Calculated properties

When the reaction Si-O + NH3 → Si-NH2 + H-O of one molecule with one Si-O bond in MgSiO$_{3}$ in the amorphous state (one representative 1.62 Å bond forming angles of 80°, 128° and 139° at O, with 4 O ligands on the attacked Si and 1 Si and 3 Mg on the leaving O) is calculated with r2SCAN on r2SCAN+rVV10 geometries (remark: barely checked against measurements; a learned potential made the glass; other bonds change too; probably about 0.2 eV too low, to judge by coupled cluster on molecules; the search is unsure in glasses with a metal; the highest of 3 saddles; counted from a lower form of the glass), the transition-state energy relative to the gas-phase molecule and pristine glass is 2.84 eV.
We ran optB88-vdW//r2SCAN+rVV10 on the reaction [C6H15O3Si]* + Hf(NMe2)4 → NMe2* + [C6H15O3Si]Hf(NMe2)3* (Hf(NMe2)4 = tetrakis(dimethylamido)hafnium) at a full inhibitor layer of trimethoxy(propyl)silane (bound by Si(nPr)(OMe)3 → SiC6H15O3* + ½ H2; 1.8 per nm²) on bare Pt(111) (1.67 nm² cell) (remark: not checked against measurements; an unconfirmed saddle) and found that its transition-state energy referenced to the reactants at infinite separation is 0.15 eV and its activation barrier relative to the adsorbed state is 1.16 eV.
When the reaction O-[C5H13O2Si]* + MoCl5 → O-MoCl4* + [C5H13O2Si]Cl at a full inhibitor layer of trimethoxy(propyl)silane (bound by Si(nPr)(OMe)3 + H* → SiC5H13O2* + CH4O; 2.8 per nm²) on a-SiO$_{2}$ slab with 4.1 surface OH per nm² (A = 1.45 nm² per cell) is calculated with HSE06-D3(BJ)//r2SCAN+rVV10 (remark: not checked against measurements; an unconfirmed saddle; one patch of a glass that a learned potential made; the slab has a lower form), the transition-state energy referenced to the reactants at infinite separation is 1.91 eV and the activation barrier relative to the adsorbed state is 2.53 eV.
When the reaction O-H* + Ru(tmm)(CO)3 → O-Ru(CO)3(tmm·H)* (Ru(tmm)(CO)3 = tricarbonyl(trimethylenemethane)ruthenium) at a full inhibitor layer of (dimethylamino)trimethylsilane (bound by SiMe3(NMe2) + H* → SiC3H9* + C2H7N; 2.8 per nm²) on Cu$_{2}$O(100) with 5.6×10¹⁴ cm⁻² bridging OH (copper native oxide model) (A = 1.43 nm² per cell) is calculated with r2SCAN+rVV10 (remark: not checked against measurements; from a constrained structure, not a true saddle), the transition-state energy referenced to the reactants at infinite separation is 3.40 eV, the activation barrier relative to the adsorbed state is 3.73 eV and the transition-state energy difference between the inhibited and uninhibited surfaces (inhibited − uninhibited, each at its best site) is 3.21 eV.
We ran optB88-vdW//r2SCAN+rVV10 on the reaction [C2H3O2]* + Hf(OtBu)4 → OtBu* + [C2H3O2]Hf(OtBu)3* (Hf(OtBu)4 = tetrakis(tert-butoxo)hafnium) at a full inhibitor layer of acetic acid (bound by AcOH → C2H3O2* + ½ H2; 7.4 per nm²), less one molecule per cell, on clean W(110) (A = 1.48 nm² per cell) (remark: not checked against measurements; from a constrained structure, not a true saddle) and found that its transition-state energy referenced to the reactants at infinite separation is 5.77 eV and its activation barrier relative to the adsorbed state is 6.66 eV.
When the reaction O-H* + HfCl4 → O-HfCl3* + HCl at a full inhibitor layer of pyridine (bound by pyridine + H* → C5H6N*; 1.4 per nm²), less one molecule per cell, on a-TiO$_{2}$ slab with 4.1 surface OH per nm² (A = 1.46 nm² per cell) is calculated with r2SCAN+rVV10 (remark: not checked against measurements; one patch of a glass that a learned potential made), the transition-state energy referenced to the reactants at infinite separation is -1.09 eV, the activation barrier relative to the adsorbed state is 1.31 eV, the transition-state energy difference between the inhibited and uninhibited surfaces (inhibited − uninhibited, each at its best site) is 0.38 eV, the energy of the adsorbed products relative to the separated reactants is -1.26 eV and the ΔE$_{rxn}$ (separated reactants → separated products) is -0.86 eV.
We ran optB88-vdW//r2SCAN+rVV10 on the reaction [C5H4N]* + Mo(NtBu)2(NMe2)2 → NMe2* + [C5H4N]Mo(NtBu)2(NMe2)* (Mo(NtBu)2(NMe2)2 = bis(tert-butylimido)bis(dimethylamido)molybdenum) at a full inhibitor layer of pyridine (bound by pyridine → C5H4N* + ½ H2; 4.5 per nm²), less one molecule per cell, on clean (100)-oriented TiN surface (A = 1.78 nm² per cell) (remark: not checked against measurements; from a constrained structure, not a true saddle) and found that its transition-state energy referenced to the reactants at infinite separation is 3.16 eV and its activation barrier relative to the adsorbed state is 4.13 eV.
We ran ωB97M-V//r2SCAN+rVV10 on the reaction Mo(MeCp)(CO)2(NO) → Mo(MeCp)(CO)(NO)* + CO (Mo(MeCp)(CO)2(NO) = dicarbonyl(methylcyclopentadienyl)(nitrosyl)molybdenum) at a full inhibitor layer of acetylacetone (enol) (bound by Hacac + OH* → C5H7O2* + H2O; 3.6 per nm²), less one molecule per cell, on a-Al$_{2}$O$_{3}$ slab with 7.2 surface OH per nm² (A = 1.11 nm² per cell) (remark: not checked against measurements; one patch of a glass that a learned potential made; the slab has a lower form) and found that its transition-state energy referenced to the reactants at infinite separation is 1.07 eV, its activation barrier relative to the adsorbed state is 1.81 eV, its transition-state energy difference between the inhibited and uninhibited surfaces (inhibited − uninhibited, each at its best site) is 1.26 eV, its energy of the adsorbed products relative to the separated reactants is 0.62 eV and its ΔE$_{rxn}$ (separated reactants → separated products) is 0.77 eV.
We ran r2SCAN+rVV10 on the reaction O-H* + MoCl5 → O-MoCl4* + HCl at a full inhibitor layer of aniline (bound by aniline + OH* → C6H6N* + H2O; 3.9 per nm²), less one molecule per cell, on a-Ta$_{2}$O$_{5}$ slab with 4.7 surface OH per nm² (A = 1.27 nm² per cell) (remark: not checked against measurements; one patch of a glass that a learned potential made; the slab has a lower form) and found that its transition-state energy referenced to the reactants at infinite separation is -0.34 eV, its transition-state energy difference between the inhibited and uninhibited surfaces (inhibited − uninhibited, each at its best site) is 1.80 eV, its energy of the adsorbed products relative to the separated reactants is -0.84 eV and its ΔE$_{rxn}$ (separated reactants → separated products) is -0.49 eV.
We ran optB88-vdW//r2SCAN+rVV10 on the reaction Mo(CO)6 → Mo(CO)5* + CO* at a full inhibitor layer of CF3COOH (bound by CF3COOH → C2OF3* + O* + ½ H2; 3.9 per nm²) on clean Mo(110) (A = 1.54 nm² per cell) (remark: not checked against measurements; from a constrained structure, not a true saddle) and found that its transition-state energy referenced to the reactants at infinite separation is 0.56 eV, its activation barrier relative to the adsorbed state is 1.31 eV and its transition-state energy difference between the inhibited and uninhibited surfaces (inhibited − uninhibited, each at its best site) is 4.87 eV.
When the reaction [S]* + Ru(tmm)(CO)3 → [S]Ru(tmm)(CO)2* + CO (Ru(tmm)(CO)3 = tricarbonyl(trimethylenemethane)ruthenium) at a full inhibitor layer of benzenethiol (bound by PhSH → C6H5* + S* + ½ H2; 1.9 per nm²) on clean Ru(0001) (A = 1.57 nm² per cell) is calculated with optB88-vdW//r2SCAN+rVV10 (remark: not checked against measurements; an unconfirmed saddle), the transition-state energy referenced to the reactants at infinite separation is 0.76 eV and the activation barrier relative to the adsorbed state is 1.47 eV.
When the reaction Si-O + NH3 → Si-NH2 + H-O of one molecule with one Si-O bond in Si$_{40}$O$_{40}$N$_{18}$C$_{10}$H$_{14}$ model of amorphous SiOCN with 11 at.% hydrogen (avg. over 3 typical bond sites) is calculated with r2SCAN+rVV10 (remark: barely checked against measurements; the glass is a bond-switching model; probably about 0.2 eV too low, to judge by coupled cluster on molecules; at some sites the attacked bond doesn't fully break; at some sites the search may have missed a lower form), the transition-state energy relative to the gas-phase molecule and pristine glass is 2.16 eV and the ΔE‡ relative to the molecule's lowest minimum beside the bond is 2.74 eV.
When the reaction [C3H4F3S]* + MoO2Cl2 → Cl* + [C3H4F3S]MoO2Cl at a full inhibitor layer of CF3C2H4SH (bound by CF3C2H4SH + NH2* → C3H4SF3* + NH3; 3.4 per nm²), less one molecule per cell, on amorphous Si$_{3}$N$_{4}$, surface groups: 4.3 NH$_{2}$/nm² + 4.3 NH/nm² (A = 1.16 nm² per cell) is calculated with rev-vdW-DF2//r2SCAN+rVV10 (remark: not checked against measurements; a higher saddle may lie on the way; a lower path may exist; an unconfirmed saddle; its edge-sharing tetrahedra may be unusually reactive; one patch of a glass that a learned potential made; the reference layer relaxed to a lower form; the slab has a lower form), the transition-state energy referenced to the reactants at infinite separation is 0.86 eV and the activation barrier relative to the adsorbed state is 1.53 eV.
When the reaction Si-O + NH3 → Si-NH2 + H-O of one molecule with one Si-O bond in organosilicate glass (SiCOH) with CH3/Si = 1 (Si$_{22}$C$_{22}$O$_{33}$H$_{66}$ model) (for one representative 1.62 Å Si–O bond, attacked Si coordinated by 3 O and 1 C, leaving O by 2 Si, Si–O–Si angle 150°) is calculated with PBE0-D3(BJ) on r2SCAN+rVV10 geometries (remark: barely checked against measurements; the glass is a bond-switching model; probably about 0.2 eV too low, to judge by coupled cluster on molecules), the transition-state energy relative to the gas-phase molecule and pristine glass is 1.52 eV and the ΔE‡ relative to the molecule's lowest minimum beside the bond is 1.67 eV.
We ran optB88-vdW//r2SCAN+rVV10 on the reaction Mo(cht)(CO)3 → Mo(cht)(CO)2* + CO* (Mo(cht)(CO)3 = tricarbonyl(cycloheptatriene)molybdenum) on clean Cu(111) (A = 0.88 nm² per cell) (remark: r2SCAN+rVV10 missed its lab check on barriers; a higher saddle may lie on the way) and found that its transition-state energy referenced to the reactants at infinite separation is -0.47 eV.
When the reaction O-H* + HfCl4 → O-HfCl3* + HCl at a full inhibitor layer of iodoethane (bound by EtI → C2H5* + I*; 1.7 per nm²) on a-HfO$_{2}$ slab with 6.7 surface OH per nm² (A = 1.19 nm² per cell) is calculated with ωB97M-V//r2SCAN+rVV10 (remark: not checked against measurements; one patch of a glass that a learned potential made), the transition-state energy referenced to the reactants at infinite separation is -0.60 eV, the activation barrier relative to the adsorbed state is 1.31 eV, the transition-state energy difference between the inhibited and uninhibited surfaces (inhibited − uninhibited, each at its best site) is 1.00 eV, the energy of the adsorbed products relative to the separated reactants is -0.85 eV and the ΔE$_{rxn}$ (separated reactants → separated products) is -0.65 eV.
When the reaction P-O + NH3 → P-NH2 + H-O of one molecule with one P-O bond in BPSG dielectric containing three boron and two phosphorus atoms per 14 silicon atoms (represented by Si$_{28}$B$_{6}$P$_{4}$O$_{75}$) (at one 1.58 Å bond picked for a low transition state and for a low product, with the attacked P bonded to 4 O, and the leaving O to 1 P and 1 Si at an angle of 122° to the bond) is calculated with r2SCAN on r2SCAN+rVV10 geometries (remark: barely checked against measurements; the glass is a bond-switching model; probably about 0.2 eV too low, to judge by coupled cluster on molecules), the transition-state energy relative to the gas-phase molecule and pristine glass is 1.21 eV.
We ran rev-vdW-DF2//r2SCAN+rVV10 on the reaction HfCl4 → HfCl3* + Cl* at a full inhibitor layer of 3-hexyne (bound by hexyne → C6H9* + ½ H2; 3.4 per nm²), less one molecule per cell, on bare Co(0001) (1.47 nm² cell) (remark: not checked against measurements; the top may be a constrained point on the way into the layer) and found that its transition-state energy referenced to the reactants at infinite separation is -0.35 eV and its transition-state energy difference between the inhibited and uninhibited surfaces (inhibited − uninhibited, each at its best site) is 1.39 eV.
When the reaction Ru(tmm)(CO)3 → Ru(tmm)(CO)2* + CO (Ru(tmm)(CO)3 = tricarbonyl(trimethylenemethane)ruthenium) at a full inhibitor layer of 3-hexyne (bound by hexyne + H* → C6H11*; 2.7 per nm²) on amorphous MoO3 with 4.1 OH per nm² (a model of molybdenum's native oxide) (1.46 nm² cell) is calculated with rev-vdW-DF2//r2SCAN+rVV10 (remark: not checked against measurements; an unconfirmed saddle; one patch of a glass that a learned potential made), the transition-state energy referenced to the reactants at infinite separation is 1.55 eV, the activation barrier relative to the adsorbed state is 2.03 eV and the transition-state energy difference between the inhibited and uninhibited surfaces (inhibited − uninhibited, each at its best site) is 0.34 eV.
We ran rev-vdW-DF2 on r2SCAN+rVV10 geometries on the reaction Si-F + HCl → Si-Cl + HF of one molecule with one Si-F bond in fluorosilicate glass (SiOF) with 7% F (modelled as Si36F8O68) (at one 1.58 Å bond picked as typical, with the attacked Si bonded to F at 1.58, O at 1.60, O at 1.60 and O at 1.62 Å, and the leaving F to 1 Si) (remark: barely checked against measurements; the glass is a bond-switching model; probably about 0.2 eV too low, to judge by coupled cluster on molecules) and found that its transition-state energy relative to the gas-phase molecule and pristine glass is 1.53 eV and its ΔE‡ relative to the molecule's lowest minimum beside the bond is 1.94 eV.
When the reaction N-H* + butanal → N-(butanal·H)* on AlN(0001) with 75% of the surface Al atoms bearing NH$_{2}$ and 25% bearing NH$_{3}$ (A = 1.00 nm² per cell) is calculated with ωB97M-V//r2SCAN+rVV10 (remark: r2SCAN+rVV10 missed its lab check on barriers; the polar slab has an unscreened field), the transition-state energy referenced to the reactants at infinite separation is 0.35 eV.
When the reaction OH* + aniline → NHPh* + H2O on OH-terminated wz-CoO(0001), 5.7 bridge-bonded OH per nm², a model for cobalt's native oxide (A = 1.40 nm² per cell) is calculated with optB88-vdW//r2SCAN+rVV10 (remark: r2SCAN+rVV10 missed its lab check on barriers; this method nearly closes the oxide's gap), the transition-state energy referenced to the reactants at infinite separation is -0.84 eV.
When the reaction Si-O + H2O → Si-OH + H-O of one molecule with one Si-O bond in boron-doped amorphous silica (4 B per 15 Si, Si$_{30}$B$_{8}$O$_{72}$ supercell) (one bond selected for low E$_{TS}$, r = 1.62 Å, CN(attacked Si) = 4 O, CN(leaving O) = 2 Si, θ(Si–O–Si) = 149°) is calculated with PBE0-D3(BJ) on r2SCAN+rVV10 geometries (remark: barely checked against measurements; the glass is a bond-switching model; probably about 0.2 eV too low, to judge by coupled cluster on molecules), the transition-state energy relative to the gas-phase molecule and pristine glass is 0.71 eV and the ΔE‡ relative to the molecule's lowest minimum beside the bond is 0.80 eV.
When the reaction Si-CH3 + HF → Si-F + CH4 of one molecule with one Si-CH3 bond in OSG (SiCOH) with one methyl group per three Si atoms (modeled as Si$_{30}$C$_{10}$O$_{55}$H$_{30}$) (single typical site: bond length 1.84 Å, Si under attack with 3 O and 1 C neighbors, departing C with 3 H and 1 Si neighbors and angles to the bond of 111°, 111° and 111°) is calculated with r2SCAN+rVV10 (remark: barely checked against measurements; the glass is a bond-switching model; probably about 0.2 eV too low, to judge by coupled cluster on molecules), the transition-state energy relative to the gas-phase molecule and pristine glass is 1.36 eV and the ΔE‡ relative to the molecule's lowest minimum beside the bond is 1.91 eV.